DFT results

At the SevenNet-l3i5 (machine-learned potential) level, yttrium scandium indium nitride (YSc₂In₂N₅) (space group P1̄, #2) shows a B_0 of 170 GPa.
According to DFT-LDA, PtSSe (space group P2₁/m, #11) has a cell volume per atom of 18 Å³ per atom.
According to DFT (PBE), zinc-blende InAs (space group F-43m) (+2% biaxial strain in the (110) plane) has a lowest zone-center optical phonon frequency (negative if imaginary) of 190.8 cm-1.
At the SCAN level, ScP₂S₄I (space group P4/mmm, #123) (at 3 GPa) shows an average DOS within approximately ±0.2 eV of the Fermi level of 0.248 states/eV per atom.
At the GFN1-xTB (tight binding) level, ordered Sn₀.₁Si₀.₄Ge₀.₅ (space group R3m, #160) (+2% biaxial strain in the (0001) plane) shows an E_strained − E_unstrained of 7.826 meV/atom and an average in-plane normal stress (+ tensile, − compressive) of 2.556 GPa.
At the DFT (PBEsol) level, La2MnFeO6 (space group P4/mmm) (at 5 GPa) shows an a of 3.780 Å, a c of 7.598 Å, a D_calc of 7.414 g/cm^3, an avg. NN distance r_NN of 2.042 Å and a Mn-site bond length averaged over the 6 nearest neighbours of 1.888 Å.
According to DFT (PBE), ordered Ge₀.₅Si₀.₅O₂ (space group Fmmm, #69) (at 6 GPa) has a cell volume per atom of 19 Å³ per atom.
At the DFT (PBEsol) level, ordered W₀.₇₅Mo₀.₂₅S₀.₅Te₁.₅ (space group Pm, #6) (remark: doubtful: it includes the strain energy of another functional's geometry) shows a heat of formation of -0.3 eV atom⁻¹.
According to DFT-LDA, Pt3NiAl4 (space group R3) has an average DOS within approximately ±0.2 eV of the Fermi level of 0.185 states/eV per atom.
At the PET-OMat-S (machine-learned potential) level, RuSi2 (space group Fm-3m) (remark: doubtful: the cell is unstable against strain in DFT) shows a shear modulus (VRH average) of 43.79 GPa, an E_Hill of 120.9 GPa, a c11 of 214.8 GPa, a c12 of 145.2 GPa and a c44 of 51.10 GPa.
According to DFT-LDA, zirconium niobium nitride (ZrNbN₂) (space group P3m1, #156) (remark: doubtful: it includes the strain energy of another functional's geometry) has a heat of formation of -2.0 eV atom⁻¹.
According to DFT (PBE), ordered Ge₀.₂₅Si₀.₇₅ (space group Cm, #8) (+2% uniaxial strain along [001], other dimensions held) has a computed energy band gap of 0.3 eV.
At the DFT (PBE) level, ordered NbAs₀.₅P₀.₅ (space group Imm2, #44) (+1.8% shear strain between [100] and [010]) (remark: doubtful) shows an average DOS within approximately ±0.2 eV of the Fermi level of 0.184 states/eV per atom.
At the DFT (PBEsol) level, zinc tin nitride (ZnSnN₂) (space group R3m, #160) (+1% biaxial strain in the (0001) plane) shows a cell volume per atom of 14 Å³ per atom.
According to PET-OMat-S (machine-learned potential), gold bismuth sulfide (Au₂BiS₃) (space group P2₁/c, #14) has a cell volume per atom of 25 Å³ per atom.
According to WC, MnCoNi2 (space group Pmmm) (-3.6% uniaxial strain along [100], other dimensions held) has a computed energy band gap of 0.0 eV.